Calculated properties

Q: What does PET-OMat-S (machine-learned potential) give for InPS in P2₁/m, #11 (remark: without LO-TO splitting)?
A: The maximum zone-center phonon frequency (no LO-TO splitting) is 365 cm⁻¹.